Formula  Symmetry  System  Functional  Result
LiMgAuSn(311) surface  F-43m  terminated by Mg over Au and, on the other side, terminated by Li over Sn  r2SCAN  averaged surface energy E_surf 0.54 J m⁻²; mean tensile surface stress τ (in-plane average) 1.8 N/m
LaMgPt  P-62m  (11-20) surface, ending in 2 Mg over 3 Pt and, on the other side, ending in Mg over 2 La  r2SCAN  averaged surface energy E_surf 0.92 J m⁻²; mean tensile surface stress τ (in-plane average) 1.1 N/m
Ag2NiRhO4(001) surface  P2/m  terminated by half a layer of Ag over 2 O  r2SCAN  averaged surface energy E_surf 1.33 J m⁻²; mean tensile surface stress τ (in-plane average) 1.7 N/m
YNi4Al8(100) surface  I4/mmm  terminated by Al over Al and 4 Ni and, on the other side, terminated by YAl4 over Al  r2SCAN  averaged surface energy E_surf 1.59 J m⁻²; mean tensile surface stress τ (in-plane average) 2.5 N/m
NdAgPb  P63mc  (10-12) surface, ending in Ag over Pb and 2 Nd and, on the other side, ending in Pb over Ag and 2 Nd  r2SCAN  averaged surface energy E_surf 0.96 J m⁻²; mean tensile surface stress τ (in-plane average) 0.8 N/m
SnNbS2  P63/mmc  (10-11) surface, ending in half a plane of S over Sn and, on the other side, ending in half a plane of S over S and Nb  r2SCAN  averaged surface energy E_surf 0.91 J m⁻²; mean tensile surface stress τ (in-plane average) 0.2 N/m
MnIn4SnS8(10-11) surface  R3m  terminated by In over Sn and, on the other side, terminated by In over 4 S  r2SCAN  averaged surface energy E_surf 0.40 J m⁻²; mean tensile surface stress τ (in-plane average) 0.9 N/m
double perovskite Sr2MnMoO6(001) surface  P2_1/c  terminated by O over 2 Sr and, on the other side, terminated by 2 O over MnMo  r2SCAN+U  averaged surface energy E_surf 1.13 J m⁻²; occupied surface-state level above the bulk VBM 0.38 eV; mean tensile surface stress τ (in-plane average) 1.4 N/m